r2SCAN+U gives strontium nickel iron oxide (Sr<sub>3</sub>NiFe<sub>2</sub>O<sub>9</sub>) [#164] a formation energy of -2.08 eV/atom.

r2SCAN+rVV10 predicts that cesium indium oxide (Cs<sub>3</sub>InO<sub>3</sub>) [#14] has a formation energy of -1.60 eV/atom.